Calculated properties

Task: estimate the PBEsol result for Ba2ZrPbO6 (P4/mmm) (-1.5% uniaxial strain along [001]).
Answer: elastic strain energy 2.855 meV atom⁻¹ and uniaxial normal stress (compression negative) -3.878 GPa

Task: estimate the MACE-MPA-0+D3(BJ) (machine-learned potential) result for monoclinic AlIn₂Sc₃N₆ (C2/m) (-1.6% biaxial strain in the (001) plane).
Answer: elastic strain energy 7.283 meV atom⁻¹ and mean biaxial stress (tension positive) -6.703 GPa

Task: estimate the PET-OMAD-S (machine-learned potential) result for orthorhombic Nb₄Ta₂AsP₅ (Imm2) (-0.75% biaxial strain in the (001) plane).
Answer: elastic strain energy 1.727 meV atom⁻¹ and mean biaxial stress (tension positive) -2.398 GPa

Task: estimate the PW91 result for a 2D form of CdCl₂ (+2% biaxial strain in its plane).
Answer: elastic strain energy 3.521 meV atom⁻¹ and mean in-plane stress (σxx + σyy)/2 (negative in compression) 0.736 N/m

Q: What does PBE give for monoclinic Pb₃Sn₂Si₃ (Pm) (-2.4% biaxial strain in the (001) plane) (remark: doubtful)?
A: The elastic strain energy is 5.712 meV atom⁻¹.

Q: What does PBE give for monoclinic TaAlO₄ (C2/m) (+3% uniaxial strain along [010])?
A: The elastic strain energy is 8.742 meV atom⁻¹ and the uniaxial normal stress (compression negative) is 7.829 GPa.

Q: What does PBEsol give for rhombohedral ZnHgSSe (R3m) (+1.5% biaxial strain in the (0001) plane)?
A: The elastic strain energy is 3.103 meV atom⁻¹ and the mean biaxial stress (tension positive) is 1.552 GPa.

Task: estimate the PBEsol result for monoclinic AlIn₆As₅Sb₂ (Cm) (+1% uniaxial strain along [010], other dimensions held).
Answer: elastic strain energy 0.811 meV atom⁻¹ and uniaxial normal stress (compression negative) 0.904 GPa

Task: estimate the LDA result for triclinic As₂S₃ (P1̄) (-2.25% uniaxial strain along [100], other dimensions held) (remark: doubtful: it includes the strain energy of another functional's geometry).
Answer: elastic strain energy -1.767 meV atom⁻¹

Q: What does MACE-MPA-0 (machine-learned potential) give for rhombohedral SnSi₄Ge₅ (R3m) (-1.5% biaxial strain in the (0001) plane)?
A: The elastic strain energy is 4.540 meV atom⁻¹ and the mean biaxial stress (tension positive) is -2.143 GPa.

Task: estimate the Tersoff (force field) result for SiGe7 (Cm) (-2% biaxial strain in the (010) plane).
Answer: elastic strain energy 10.37 meV atom⁻¹ and mean biaxial stress (tension positive) -3.846 GPa

Task: estimate the MACE-MPA-0 (machine-learned potential) result for monoclinic Ga₆N₅P (Cm) (+1.5% biaxial strain in the (001) plane).
Answer: elastic strain energy 3.789 meV atom⁻¹ and mean biaxial stress (tension positive) 3.041 GPa